First-principles data

formula, space group, system, theory, remark, result
wurtzite-type GaN, -, (0001) film at +3% biaxial strain, r2SCAN+rVV10, not checked against measurements, kt2 (electromechanical coupling) 3.8 %
polar orthorhombic (Pca21) HfO2 with Ni on 6.25% of the cation sites and compensating vacancies on 3.12% of the O sites, -, "stress-free, one quasi-random Hf30Ni2O62 cell", PBEsol, not checked against measurements, a lattice parameter 5.208 Å; lattice constant b 5.015 Å; c-axis length 5.055 Å
"thermal ALD of NbSi2 on Si-terminated NbSi2(10-12) from NbCl5, then SiH4", -, "doses: 10 Pa for 2 s then 100 Pa for 10 s, with 5 s purges", a mean-field microkinetic model on optB88-vdW//rev-vdW-DF2 (worse than guessing on published processes), "this model missed its lab check; some by-products' volatility is assumed; saturation is unsure, as dense layers rebuild the surface; no growth of NbSi2; that may be false, as this functional puts deposition too far uphill; not yet steady; the outcome rests on a by-product's vapour pressure, which is very unsure", net per-cycle Nb growth at 100 °C 0.0054 atoms/nm²; net per-cycle Si growth at 100 °C 0.011 atoms/nm²
"SiHCl3 adsorption on Si-terminated MnP-type RhSi(011), axes ordered b < a < c", -, -, detailed balance with unit sticking on r2SCAN+rVV10//rev-vdW-DF2, the same calculation in rev-vdW-DF2 missed its lab check on binding energies, common logarithm of the desorption rate coefficient k_des in s⁻¹ at 200 °C 10.5; common logarithm of the desorption rate coefficient k_des in s⁻¹ at 300 °C 11.4; common logarithm of the desorption rate coefficient k_des in s⁻¹ at 400 °C 11.9
gas-phase dissociative ionization e⁻ + AuMe(PH3) → AuMe⁺ + PH3 + 2 e⁻, -, -, ωB97M-V//ωB97X-D3(BJ), not checked against measurements, thermochemical onset at 0 K 10.64 eV
indium monoantimonide-I, -, "point defect Cl_i, with the pure elements as reservoirs", r2SCAN+rVV10 with HSE06 band edges, an unsure finite-size correction; a lower state may be missing; not checked against measurements, defect formation energy with EF halfway between the VBM and CBM -0.16 eV; thermodynamically stable charge state at EF = E_VBM + Eg/2 1 e
AlH(N(CH3)3) on Pt(111), -, -, rev-vdW-DF2, "a pose with a barely broken bond is lower; some starts fell apart, so it may be short-lived", net adsorbate charge (Bader partitioning of the electron density) 1.50 e; ΔΦ_ads at an area of 1.29 nm² per adsorbate -1.54 eV; top harmonic vibrational frequency of the adsorbed species 3047 cm⁻¹
gas-phase dissociative ionization e⁻ + AsH2(OiPr) → AsH2 + OiPr⁺ (rearranged) + 2 e⁻, -, -, ωB97M-V//ωB97X-D3(BJ), not checked against measurements, thermochemical onset at 0 K 8.38 eV
chromium tetraboride, Pnnm, "r2SCAN structure, axes c < a < b", PBEsol + Boltzmann transport with a constant mean free path, the same calculation in r2SCAN missed its lab check; so anisotropic that a polycrystal's value can lie far from the mean, apparent carrier conc. n_Hall at 295 K (from magnitude of avg. RH) 1.25 ×10²² cm⁻³; 295 K Hall mobility per nm of MFP 1.21 cm²/(V s)
aqueous Si-O scission with OH⁻ as the etching species (SiF3-OSi(OSiH3)3 cluster for SiO2), -, "3 further explicit waters, etchant at 1 mol/L, associative path", ωB97M-V/SMD//B3LYP-D4, this method missed its lab check, "electronic energy ΔE of the prereaction complex referenced to the free reactants -31.5 kJ/mol; ΔEel (separated reactants → INT1 adduct) -181.5 kJ/mol; TS2 electronic energy referenced to the free reactants (Si-O bond-forming step) -150.4 kJ/mol; E_elec rel. to isolated reactants (2nd intermediate, adduct) -165.7 kJ/mol; electronic energy of the third transition state relative to the separated reactants (Si-O breaks and 3 H transfers) -109.4 kJ/mol; electronic energy of the post-reactive complex measured from the reactants at infinite separation -166.8 kJ/mol"
monoclinic HfO2, P21/c, "Mo on Hf's site, charge -2, spin 1, about C1 symmetry, nucleus: O with 3 Hf at 2.11 to 2.19 Å and 1 Mo at 2.36 Å, 2.36 Å from the atom with the most spin", DD-PBE0 on HSE06 geometries, this charge is never the stable one, isotropic part of the ¹⁷O hyperfine tensor -5.53 MHz; ¹⁷O anisotropic HFCC A_aniso (A∥ = A_iso + 2A_aniso) 1.04 MHz; oxygen-17 quadrupole coupling constant (QCC) -0.96 MHz; local spin population from Voronoi analysis 0.042 electrons
Y2O3 with an amorphous structure, -, "reaction Y-O + H2O → Y-OH + H-O of one molecule with one Y-O bond, at one 2.27 Å bond picked for a low product and as typical, with the attacked Y bonded to 7 O, and the leaving O to 4 Y at angles of 93°, 123° and 133° to the bond, at the transition state", r2SCAN+rVV10, a learned potential made the glass; other bonds change too; the attacked bond doesn't fully break, imaginary-mode wavenumber with the rest of the host held rigid 549 cm⁻¹; distance of the departing oxygen atom from the attacked yttrium atom 2.38 Å; d(Y–O) between the attacked atom and the O from the molecule 2.44 Å; interatomic distance between the reacting molecule's O and the migrating H 1.15 Å; distance d(O–H) between the leaving and transferred atoms 1.32 Å
amorphous InGaZnO4 of low density (5.24 g/cm³), -, "Ga atom (neighbours O at 1.84, 1.88 and 1.88 Å; H at 1.63 Å; nearest metal In at 3.01 Å; 1.62 Å from the defect) at an O vacancy holding two H (charge +2; as one H on metal and a hydroxyl; the missing O was bonded to 1 In, 1 Ga and 1 Zn; nearest metals Ga at 1.6 Å, Zn at 2.0 Å, Zn at 3.0 Å, In at 3.0 Å and In at 3.6 Å)", LAK on r2SCAN geometries, such values missed their lab check; a learned potential made the glass, ⁷¹Ga NMR quadrupolar coupling parameter C_Q 9.8 MHz; quadrupole asymmetry parameter η 0.78
free pair of neutral lithium and ruthenium atoms, -, "lowest electronic state found, relative to the separate atoms", scalar-relativistic PBE0, not checked against measurements, interatomic potential energy U(r) at r = 0.8 Å 61.12 eV; interatomic potential energy U(r) at r = 0.9 Å 37.25 eV; interatomic potential energy U(r) at r = 1 Å 22.61 eV; interatomic potential energy U(r) at r = 1.1 Å 13.76 eV; interatomic potential energy U(r) at r = 1.2 Å 8.494 eV; interatomic potential energy U(r) at r = 1.3 Å 5.396 eV
a-Ga-Zn-O (cation ratio Ga:Zn = 1:1), -, "O atom (bonded to 3 Ga; 3.70 Å from the defect) at an O vacancy (charge +2; the missing O was bonded to 2 Ga and 1 Zn; nearest metals Ga at 1.9 Å, Ga at 2.0 Å, Zn at 2.2 Å, Zn at 3.1 Å and Ga at 3.2 Å)", LAK on r2SCAN geometries, such values missed their lab check; a learned potential made the glass, ¹⁷O NMR quadrupolar coupling parameter C_Q 5.75 MHz
aqueous cleavage of the Si-O bond of Si(OSi(OH)3)2(OH)-OSi(OH)3 (a cluster model of SiO2) by HF2⁻, -, "3 further explicit waters, etchant at 1 mol/L, associative path", r2SCAN-D4/SMD//B3LYP-D4, this method missed its lab check, "activation free energy at 25 °C (largest rise from the reactants or any earlier minimum) 51.1 kJ/mol; log₁₀(k_TST/s⁻¹) per bond (25 °C, [etchant] = 1 M) 3.8"